Computed values

* rhombohedral BiFeO3 in R3c: LDA+U (remark: not the ground state) largest spin moment on one atom 4.120 μB; vs measured: ordered moment 3.75 μB (R3c, for Fe)
* LaAgOS in P3m1, +4.5% shear strain between [1-100] and [0001]: PW91 theoretical smallest direct gap 0.169 eV
* BaSrHfZrO6 in F-43m: r2SCAN volume 14 Å³/atom
* Zn3S2Se in Imm2, -3% biaxial strain in the (010) plane: PBEsol lattice constant a 3.739 Å, lattice constant b 11.86 Å, lattice constant c 5.285 Å, density 4.808 g/cm³, mean distance to the nearest neighbour 2.313 Å, shortest distance from Zn to its first shell of neighbours 2.295 Å
* trigonal La1 Nd1 O3 in P3m1, biaxially strained by -1% in the (0001) plane: PBE lattice constant a 3.834 Å, lattice constant c 6.225 Å, density 6.940 g/cm³, mean distance to the nearest neighbour 2.384 Å, shortest distance from O to its first shell of neighbours 2.289 Å, longest distance from O to its first shell of neighbours 2.740 Å
* tetragonal ordered PbSe0.5Te0.5 in P4/mmm, uniaxial strain ε = +1.5% along [110]: PBE volume 33 Å³/atom
* GeSiO4 in P21, -0.75% biaxial strain in the (001) plane: PBEsol hole mass (harmonic mean over directions) 2.599 m_e, energy relative to the unstrained cell 0.428 meV/atom, mean in-plane stress, positive in tension -0.365 GPa
* ScTaCl8 in P2, +2% biaxial strain in the (001) plane: PBE+D3(BJ) energy relative to the unstrained cell 2.144 meV/atom, mean in-plane stress, positive in tension 0.603 GPa
* hexagonal Al6 Cu1 Ir1 in P-6m2, at a pressure of 7.5 GPa: r2SCAN change in volume -5.036 %
* trigonal ordered In0.5Ga0.5Te in P-3m1: PBE+D3(BJ) density 5.603 g/cm³, mean distance to the nearest neighbour 2.696 Å, lattice constant a 4.188 Å, lattice constant c 17.16 Å, mean distance from the Te site to its 3 nearest neighbours 2.774 Å
* monoclinic Pd1 Pt1 Si2 in P21/m, biaxially strained by -3% in the (001) plane: MACE-MPA-0 (machine-learned potential) volume 15 Å³/atom
* LuCdSn in F-43m: rSCAN theoretical band gap 0.0 eV